PBE+D3(BJ) predicts that 1T-tin diselenide [P-3m1] (-1.5% strain applied along the [1-100] axis) has a lowest optical phonon frequency at Γ (imaginary shown as negative) of 122.2 cm⁻¹.